DFT results

An ordered monolayer of the thiol C11H24S (R-SH → RS* + H*, R = undecyl, H* on a surface anion) on bare α-Al2O3(0001) (3.41 molecules per nm², 2 per cell) was studied in BEEF-vdW on rev-vdW-DF2 geometries (remark: not checked against measurements), where its SAM formation energy per molecule vs the unfunctionalized surface and gas-phase precursor (negative if exothermic) equals -1.94 eV. the SiF3-SiH3 + HO2⁻ reaction in water (Si–Si bond oxidation, silicon cluster model) (3 further explicit waters, etchant at 1 mol/L, multistep oxidation) was studied in DLPNO-CCSD(T)/CBS//B3LYP-D4 plus ωB97M-V/SMD solvation (remark: this method missed its lab check; no saddle was found, so a constrained structure stands in for it), where its Gibbs free energy of the first transition state (Si-O bond formation) relative to the separated reactants at 25 °C equals 31.3 kJ mol⁻¹. Diffusion of interstitial Na in hexagonal La2O3 (#164) (path: the lowest for long-range travel within one plane, charge +1) was studied in DFT-r2SCAN (remark: not checked against measurements), where its Em(ΔV/V0 = -1.5%, hydrostatic strain) equals 1.804 eV, its Em(ΔV/V0 = +1.5%, hydrostatic strain) equals 1.449 eV, its diffusion barrier at +2% equibiaxial strain in the (001) plane equals 1.813 eV, its minimum hopping barrier among orientations at ε = -1% under uniaxial stress σ ∥ [100] equals 1.584 eV and its minimum hopping barrier among orientations at ε = +1% under uniaxial stress σ ∥ [100] equals 1.606 eV. Nitrogen vacancies in beta-Si3N4 (2c (on the threefold axis) N site, charge +1, no free-carrier scattering, averaged over directions) was studied in HSE06 (partly with r²SCAN force constants) + T-matrix and Boltzmann transport (remark: the same calculation in r2SCAN missed its lab check on dopants that give free carriers; the defect's scattering is probably a little low; this method makes the pure crystal's conductivity far too high; a defect's relative effect may be much too large; a lower structure may have been missed; this charge state may not be the stable one), where its defect concentration for a 10% reduction in lattice thermal conductivity at room temperature equals 6.5e+18 cm⁻³ and its defect concentration for a 50% reduction in lattice thermal conductivity at room temperature equals 1.1e+20 cm⁻³.